Simulation summary

Compound & System & Theory & Remark & Result \\
\hline
(Ga, Y) co-doped layered hexagonal AlN with 8.33% Ga and 8.33% Y on the cation sites, layers held flat & cell and ions relaxed to zero stress, single Al40Ga4Y4N48 SQS cell & r2SCAN+rVV10 & not checked against measurements & lattice constant a 3.355 Å; lattice constant c 4.269 Å \\
Si(100)-(2×1) with every dimer capped by one OH and one H, the OH groups aligned on one side of the row & C atom (in a molecule with no bond to the surface; bonded to 2 H and 2 C; one of 4 alike) of intact adsorbed HexSH, 0.85 nm⁻² coverage & r2SCAN+rVV10 & the surface is metastable, as it has a lower form & bond length C-H 1.10 Å; shortest bond length C-C 1.52 Å; longest bond length C-C 1.53 Å; height above the adsorbate-free surface's top heavy atom 2.5 Å \\
bare monoclinic WO3(001) substrate & ordered monolayer of the carboxylic acid C7HF5O2 (R-COOH → RCOO* + H*, R = pentafluorophenyl, H* on a surface anion) & BEEF-vdW on rev-vdW-DF2 geometries & this kind of calculation missed its lab check; at one density or more, protons moved, so the layer isn't quite the equation's product & packing density with the lowest energy per molecule (out of 1.84 and 3.69) 3.69 molecules/nm² \\
Al(CH3)2 adsorbed on Al/Sc-terminated Al3Sc(111) precovered with 3.0 (Cp) per nm² & 2.03 nm² cell & rev-vdW-DF2 & this method missed its lab check on clean surfaces; the surface itself rearranges; may include a further rebuilding of the surface & formation energy (against Al(s), CH4(g) and H2(g)) 0.57 eV \\